PBEsol run on AgLa2Sb2O in C2/m finished: mean distance from the Sb site to its 2 nearest neighbours = 2.789 Å